First-principles data

compound, symmetry, system, theory, remark, result
BeCrLa3S7, "P63, No. 173", "neutral vacant S site (VS) (site 2 of 3), simulation box of 24 atoms", DFT-PBEsol, not the ground state, cell spin magnetic moment 6 Bohr magnetons; maximum local spin moment 2.538 Bohr magnetons
As2GaIn, "Pmc21, No. 26", "(010) surface, 21.6-Å-thick slab", DFT-PBEsol, -, VBM depth below vacuum 4.7 eV
Co2NiPt3Si6, Pm, -, DFT-HSE06, doubtful: it includes the strain energy of another functional's geometry, ΔEf -0.5 eV atom⁻¹
La4N2O3, C2/m, -, MACE-MPA-0+D3(BJ) (machine-learned potential), -, ΔEf -2.6 eV atom⁻¹